With r²SCAN, we obtain for a film, in (100) orientation, of RhPd4Ni4 (approximately 8 Å thick, indexed in the ordered unit cell, with Au on the outermost Ni sites) a density of states N(E) averaged over approximately E_F ± 0.2 eV of 0.910 states/eV per atom, a spin polarisation of the electronic states near the Fermi level of -70.37 % and a largest local spin magnetic moment μ_spin of 1.071 Bohr magnetons.
With MACE-MPA-0 (machine-learned potential), we obtain for Sr2AgGa (Amm2) (remark: doubtful: it relaxed to a cell whose proportions differ from the given one's by over 8%) an enthalpy of formation of -0.33 eV per atom.
As measured, HfO2 (phase not stated) has an electron affinity of 2.5 eV. With GGA-PBEsol, we obtain for the (101) face of hafnia (HfO2) (P4_2/nmc) (t_film = 14.6 Å) an electron affinity χ of 2.65 eV.
With HSE, we obtain for a (010) film of SrAg2In5 (about 12 Å thick (on the ordered crystal's own axes), with Pb for the outermost In) a calculated bandgap of 0.00 eV.
Calculations on the BaSrZnAl(11-20) surface (R3m) (t_film = 4.5 Å) with GGA-PBEsol yield a surface energy σ of 0.60 J/m2.
Calculations on CoCu5Al (R3m) with r²SCAN+rVV10 yield a density of states N(E) averaged over approximately E_F ± 0.2 eV of 0.404 states/eV per atom, a spin polarisation of the electronic states near the Fermi level of -27.93 % and a largest local spin magnetic moment μ_spin of 1.977 Bohr magnetons.
Calculations on Rb7KH2Cl2Br4 (Cm) with PET-OMat-S (machine-learned potential) yield a S-wave velocity of the polycrystalline material of 1.465 km/s and a θ_D^el of 144.8 K.
With optPBE-vdW, we obtain for neutral V_S (next to 3 Hf) in a sheet of Hf2TiS4Se2 (supercell of 27 atoms) a total magnetization of the cell of 0.039 Bohr magnetons and a largest local spin magnetic moment μ_spin of 0.032 Bohr magnetons.
With LDA, we obtain for the TiNiAg(110) surface (I4mm) (t_film = 11.2 Å) (remark: doubtful: it includes the strain energy of another functional's geometry) a surface energy σ of 2.09 J/m2.
Calculations on neutral Co_i in Co7Ge4 (P-6m2) (supercell of 33 atoms) with GGA-PBEsol (remark: doubtful) yield a maximum change in position of a host atom of 0.731 Å.
With GGA-PBEsol, we obtain for the (11-20) surface of TaV3Ga2C2 (P3m1) (4.4 Å film) a workfunction of 4.02 eV.
With rVV10, we obtain for a 2D sheet of GeBiTe3 (P-31m) (number of layers: 1) an enthalpy of formation of -0.03 eV per atom.